Compound	Space group	System	Functional	Remark	Result
monoclinic NiAuSn6	C2/m	-	MACE-MPA-0 (machine-learned potential)	-	Hill-averaged shear modulus GH 11.04 GPa; Young's modulus E in the Hill approximation 31.03 GPa; Poisson's ratio νH in the Hill approximation 0.405; longitudinal sound speed in the polycrystalline material 3.038 km/s; vt (polycrystal) 1.212 km/s; Debye temperature from elastic constants 136.7 K
trigonal NiCu2Zn3	P-3m1	substitutional silver impurity at the copper site (site 3 of 3), 1 of 12 replaced	r2SCAN+SOC	-	substitution energy E_sub 0.46 eV
rhombohedral AgCrTe2(10-10) surface	R-3m	film thickness 5.7 Å	HSE06	doubtful: it includes the strain energy of another functional's geometry	surface formation energy 0.47 J m-2
orthorhombic VPt5Ni6	Immm	-	PBEsol	-	enthalpy of formation -0.18 eV/atom
tetragonal WMo2O6(0 0 1) surface	P42/mnm	film thickness 16.2 Å	HSE06	-	theoretical VBM–CBM gap 0.00 eV
cubic TaW(1 1 0) surface	Fd-3m	film thickness 4.5 Å	r2SCAN+SOC	-	N(E) within ~0.2 eV of EF 1.023 states/eV per atom
orthorhombic Sc2TiRu3Si3(0 1 0) surface	Amm2	film thickness 17.4 Å	r2SCAN	-	N(E) within ~0.2 eV of EF 0.485 states/eV per atom
cubic ruthenium oxide	Pa-3	substitutional silicon impurity at the oxygen site, Si doping level: 12.5%	PBEsol	-	N(E) within ~0.4 eV of EF 0.773 states/eV per atom
V2GaC	R-3m	(11-20) surface, 4.4 Å film	r2SCAN	-	nearest-neighbor distance averaged over all atoms 2.116 Å; film thickness measured between the outermost atomic centers 2.957 Å; minimum atomic pair distance r_min 1.930 Å
rhombohedral Sc2NO	R-3m	neutral interstitial boron, supercell size: 28 atoms, reference: pure elements	AM05	doubtful: it includes the strain energy of another functional's geometry	formation energy 3.67 eV
hexagonal SrCuAs	P63/mmc	substitutional zinc impurity at the copper site, 1 of 8 replaced	LDA	doubtful: it includes the strain energy of another functional's geometry	substitution energy E_sub 0.33 eV
K2Ag2GeS4	Fddd	(001) surface, 20.7 Å film	HSE06	-	EA 2.51 eV
2H-tungsten diselenide	P63/mmc	substitutional platinum impurity at the tungsten site, Pt doping level: 25%	r2SCAN+rVV10	-	theoretical energy separation between the highest filled and lowest empty states 0.000 eV
tetragonal UCu4Al8	I4/mmm	neutral interstitial boron, 26-atom supercell	PBEsol	-	N(E) within ~0.4 eV of EF 0.691 states/eV per atom; spin polarization near the Fermi level 43.23 %; net spin magnetic moment per cell 4.199 μ_B; maximum spin magnetic moment on a single atom 1.565 μ_B
cubic Sc6Ga2N(1 1 1) surface	Fm-3m	film thickness 10.0 Å	r2SCAN	doubtful: the smearing may have much effect on the result	work function Φ 3.81 eV
WCoPt	Imm2	(010) surface, 9.2 Å film	LDA+SOC	-	work function Φ 5.13 eV
orthorhombic Ca4TeSF4	Cmmm	-	PET-MAD-S 1.6 (machine-learned potential)	-	K0 63 GPa
hexagonal BaCaAs2(11-20) surface	P-6m2	film thickness 14.2 Å	PBEsol	-	surface formation energy 0.79 J m-2
monoclinic NbW2S3Se3	Cm	-	HSEsol	-	N(E) within ~0.4 eV of EF 0.243 states/eV per atom
tetragonal RuNi2Ga3	P4/mmm	-	BEEF-vdW	doubtful: it includes the strain energy of another functional's geometry	enthalpy of formation -0.34 eV/atom
Cr6Rh5Pt	Immm	-	LDA	-	N(E) within ~0.4 eV of EF 1.124 states/eV per atom
rhombohedral CaZrP2	R3m	-	PET-OMAD-S (machine-learned potential)	-	C44 41.80 GPa; Poisson's ratio νH in the Hill approximation 0.298; longitudinal sound speed in the polycrystalline material 5.889 km/s; vt (polycrystal) 3.157 km/s; Debye temperature from elastic constants 380.5 K
rhombohedral Y8GeP3Te4	R-3m	-	vdW-DF2	-	N(E) within ~0.4 eV of EF 0.346 states/eV per atom
C15 TiCo2	Fd-3m	substitutional potassium impurity at the titanium site, 1 of 8 replaced	r2SCAN+SOC	-	substitution energy E_sub 5.40 eV
monoclinic Co6Pd2Ni	C2/m	-	PBEsol+DMFT	-	theoretical VBM–CBM gap 0.00 eV
SrCuSF	P4/nmm	(100) surface, 13.6 Å film	r2SCAN+D4	-	surface formation energy 0.82 J m-2
monoclinic Nb6Mo5Al	C2/m	neutral missing niobium atom (next to 1 Al, 7 Mo and 6 Nb), supercell size: 24 atoms, reference: pure elements	PBEsol	-	formation energy 4.23 eV
orthorhombic Y5Pd2Ag	Fmmm	neutral missing silver atom, 32-atom supercell	r2SCAN+SOC	-	N(E) within ~0.4 eV of EF 1.009 states/eV per atom
tetragonal SrLa4Se5(1 0 0) surface	I4/mmm	film thickness 8.5 Å	r2SCAN	-	work function Φ 2.24 eV
monoclinic Zn5SSe2Te2(0 1 0) surface	Cm	film thickness 6.1 Å	SOGGA	doubtful: the result may owe much to the strain of another method's geometry	EA 3.58 eV
ZrSnSe4	P-1	-	r2SCAN+D3(BJ)	-	length of lattice vector a 3.792 Å; cell length b 6.610 Å; c 6.682 Å; mass per unit volume 5.505 g/cm3; nearest-neighbor distance averaged over all atoms 2.689 Å; mean bond length at the Zr site for 6-fold coordination 2.704 Å
rhombohedral Cd2In2O5	R3m	neutral missing oxygen atom (site 4 of 5), supercell size: 36 atoms, reference: pure elements	SevenNet-0+D3(BJ) (machine-learned potential)	-	formation energy 2.74 eV